First-principles data

According to PBE0-D3(BJ), the gas-phase reaction Zr(OMe)3(OtBu) → Zr(OMe)2(OtBu) + OMe (remark: not checked against measurements) has a bond strength as the dissociation enthalpy at T = 298 K of 447.9 kJ mol⁻¹ and a molar reaction entropy Δ_rS_m at 298 K and 1 bar of 182 J/(mol K). At the ωB97M(2)//PBE0-D3(BJ) level, the gas-phase reaction Rh(MeCp)(CO)2 → Rh(CO)2 + MeCp (remark: not checked against measurements; far from the other functionals) shows a bond strength as the dissociation enthalpy at T = 298 K of 407.3 kJ mol⁻¹. At the r2SCAN-D4//PBE0-D3(BJ) level, the gas-phase reaction LaCp2Ph → LaCp2 + Ph (remark: not checked against measurements) shows a bond strength as the dissociation enthalpy at T = 298 K of 299.5 kJ mol⁻¹. At the PBE0-D3(BJ) level, the gas-phase reaction Ga(NMe2)(OH)2 → Ga(NMe2)(OH) + OH (remark: not checked against measurements) shows a bond strength as the dissociation enthalpy at T = 298 K of 413.8 kJ mol⁻¹ and a molar reaction entropy Δ_rS_m at 298 K and 1 bar of 157 J/(mol K). According to CCSD(T)//PBE0-D3(BJ), the gas-phase reaction Nb(NtBu)I3 → Nb(NtBu)I2 + I (remark: not checked against measurements) has a bond strength as the dissociation enthalpy at T = 298 K of 308.8 kJ mol⁻¹. At the PBE0-D3(BJ) level, the gas-phase reaction Bi(SiH3)3 → Bi(SiH3)2 + SiH3 (remark: not checked against measurements) shows a bond strength as the dissociation enthalpy at T = 298 K of 221.6 kJ mol⁻¹ and a molar reaction entropy Δ_rS_m at 298 K and 1 bar of 160 J/(mol K). At the r2SCAN-D4//PBE0-D3(BJ) level, the gas-phase reaction Mo(C2H4)(CO)5 → Mo(C2H4)(CO)4 + CO (remark: this method missed its lab check) shows a bond strength as the dissociation enthalpy at T = 298 K of 153.5 kJ mol⁻¹. According to ωB97M(2)//PBE0-D3(BJ), the gas-phase reaction NbF4Br → NbF4 + Br (remark: not checked against measurements) has a bond strength as the dissociation enthalpy at T = 298 K of 287.6 kJ mol⁻¹. At the ωB97M(2)//PBE0-D3(BJ) level, the gas-phase reaction ZnCl(OiPr) → ZnCl + OiPr (remark: not checked against measurements) shows a bond strength as the dissociation enthalpy at T = 298 K of 360.0 kJ mol⁻¹. According to ωB97M(2)//PBE0-D3(BJ), the gas-phase reaction Ru(C5Me5)2 → Ru(C5Me5) + C5Me5 (remark: not checked against measurements; far from the other functionals) has a bond strength as the dissociation enthalpy at T = 298 K of 645.6 kJ mol⁻¹. According to ωB97M-V//PBE0-D3(BJ), the gas-phase reaction ReO3Et → ReO3 + Et has a bond strength as the dissociation enthalpy at T = 298 K of 320.2 kJ mol⁻¹, a Gibbs free energy change of the reaction at 298 K and 1 bar of 264 kJ mol⁻¹, a Gibbs free energy change of the reaction at 500 K and 1 bar of 226 kJ mol⁻¹ and a Gibbs free energy change of the reaction at 700 K and 1 bar of 188 kJ mol⁻¹. According to r2SCAN-D4//PBE0-D3(BJ), the gas-phase reaction Mo(NH2)4 → Mo(NH2)3 + NH2 (remark: not checked against measurements) has a bond strength as the dissociation enthalpy at T = 298 K of 278.6 kJ mol⁻¹.